Q: What does r2SCAN-D4//ωB97X-D3(BJ) give for gaseous 2-C4F8 (name: (E)-octafluoro-2-butene)?
A: The adiabatic ionization energy is 10.47 eV.

Task: estimate the HSE result for missing O atom near the interface of amorphous SiO<sub>2</sub> with amorphous InGaZnO<sub>4</sub> (3.3 Å from interface 1 in a-InGaZnO<sub>4</sub>, coordinated by 1 Ga, 1 In and 2 Zn) (remark: one site in one model; this method missed its lab check).
Answer: 115In isotropic hyperfine interaction at the main spin-bearing atom, charge state +1 4057.2 MHz

Q: What does scalar-relativistic r2SCAN give for an isolated pair of neutral H and As atoms (lowest electronic state found, spin-unrestricted)?
A: The twice the total spin projection (2S_z) at 0.05 Å is 2, the twice the total spin projection (2S_z) at 0.07 Å is 2, the twice the total spin projection (2S_z) at 0.1 Å is 2, the twice the total spin projection (2S_z) at 0.125 Å is 2, the twice the total spin projection (2S_z) at 0.15 Å is 2 and the twice the total spin projection (2S_z) at 0.2 Å is 2.

Task: estimate the r2SCAN+rVV10 with HSE06 band edges result for a bismuth-for-molybdenum substitution in molybdenite (MoS<sub>2</sub>) (space group P6<sub>3</sub>/mmc) (under the most favourable growth conditions for the dopant, Δμ_Bi = -1.13 eV and Δμ_Mo = -2.97 eV relative to the elemental phases) (remark: not checked against measurements).
Answer: E<sub>f</sub>(q = 0, E<sub>F</sub> = E<sub>VBM</sub>) 4.95 eV, E<sub>f</sub>(q = -1, E<sub>F</sub> = E<sub>VBM</sub>) 5.50 eV, E<sub>f</sub>(q = -2, E<sub>F</sub> = E<sub>VBM</sub>) 6.68 eV, E<sub>f</sub>(q = -3, E<sub>F</sub> = E<sub>VBM</sub>) 8.13 eV and formation energy with the Fermi level at midgap 4.76 eV